Within N12-SX, FeB-type hafnium monosilicide (Pnma, orthorhombic) is found to have a density of states within about 0.2 eV of the Fermi level of 0.132 states/eV per atom. Within DFT (LDA), Hg₄SeS₂Te (Pm, monoclinic) is found to have an energy of mixing from Hg4S3Te and Hg4Se3Te in the Amm2 structure of 4.404 meV/atom and a highest zone-centre vibration of the computed cell of 260.5 cm⁻¹. Within SG4, MgPtCuIn (F4̄3m, cubic) is found to have a lowest optical phonon at the zone centre (negative if imaginary) of 91.91 cm⁻¹. Within DFT (LDA), Ga₂AlB₂Sb₅ (R3m, rhombohedral) is found to have a volume of 23.7 Å³ per atom. Within r2SCAN+SOC, Mg₃Sc₂ (R3̄m, rhombohedral) is found to have a volume of 23.7 Å³ per atom. TiNiAs (P6₃/mmc, hexagonal) was studied in DFT (PBEsol), where its density equals 7.379 g/cm³, its mean distance to the nearest neighbour equals 2.426 Å, its lattice constant a equals 3.933 Å, its lattice constant c equals 6.097 Å and its mean distance from the Ti site to its 12 nearest neighbours equals 2.735 Å. Within hybrid DFT (HSE06), Hf₂AlSiGe (Imm2, orthorhombic) (remark: without LO-TO splitting) is found to have a highest zone-center phonon frequency of 426 cm⁻¹. RuAl₂ (Fm3̄m, cubic) was studied in vdW-DF-C09, where its volume equals 16.9 Å³ per atom. Within hybrid DFT (HSE06), Sc2IrCu (Fm-3m) is found to have a density of states within about 0.2 eV of the Fermi level of 0.433 states/eV per atom and a mean Fermi velocity of 5.908 10⁵ m/s. Within DFT (r2SCAN), B2 titanium aluminide (Pm3̄m, cubic) is found to have a volume of 16.0 Å³ per atom. Within hybrid DFT (HSE06), MnNi2 (Fd-3m) (remark: not the ground state) is found to have a formation energy of -0.16 eV per atom. Within DFT (r2SCAN), PtAu2Cu (Cmmm) is found to have a theoretical band gap of 0.00 eV.